FeNiB [Ima2]
functional: PBEsol
mean density of states in a window of roughly ±0.2 eV centred on EF: 0.790 states/eV per atom
spin polarization around the Fermi energy: -34.38 %
highest spin moment of any atom: 1.827 μB